When a sheet of BiSbSe2Te (space group R3m) (1 layer) is calculated with HSE06@PBE, the ionization energy is 5.81 eV.
When the (100) facet of tetragonal titanium monoaluminide (TiAl) (space group No. 129) (9.8 Å thick layer) is calculated with r2SCAN+rVV10, the density of states within about 0.2 eV of the Fermi level is 0.877 states/eV per atom.